Simulation summary

compound & symmetry & system & theory & outer atoms move out from slab middle (Ag) [Å] & outer atoms move out from slab middle (S) [Å] \\
\hline
CuAg$_2$SbS$_4$(110) surface & I$\bar{4}$2m, tetragonal & terminated by half a plane of Ag$_2$S$_2$ over CuSbS$_2$ & DFT-r2SCAN & -0.69 & 0.07 \\